Calculated properties

Q: What does a learned potential, on a structure that the potential relaxed and DFT didn't give for Li4Cu7Si5 (lithium copper silicide) [P-43m]?
A: The V_MLIP (MLIP-relaxed geometry, not DFT-relaxed) is 12.03 Å^3/atom, the formation energy from a machine-learning potential on its own relaxed structure without DFT relaxation is -0.107 eV per atom and the MLIP energy above competing phases (MLIP-relaxed structure, no DFT relaxation) is 73 meV atom⁻¹.

Task: estimate the r²SCAN result for the Ti-Pd-Cd compound Ti6PdCd2 [I4/mmm] (spin-unpolarized).
Answer: V/N 17.4 Å^3/atom

Task: estimate the GGA-PBE result for V2Si (vanadium silicide) [I4/mcm].
Answer: ΔEf -0.44 eV per atom

Q: What does HSE give for RbHfOF3 [P-3m1]?
A: The V/N is 14.8 Å^3/atom.

Task: estimate the HSE result for ordered Ga0.5Al0.5Te [Cm].
Answer: calculated band gap Eg 1.80 eV

Q: What does HSE give for ZnS2O7 [C2]?
A: The calculated band gap Eg is 6.81 eV.

Q: What does an optimally tuned hybrid with spin-orbit coupling give for vacancy-ordered double perovskite cesium hexabromohafnate [Fm-3m]?
A: The calculated band gap Eg is 5.87 eV.

Q: What does r2SCAN+U give for iron trihydroxide [R3c]?
A: The net magnetic moment μ is 0.00 Bohr magnetons per atom.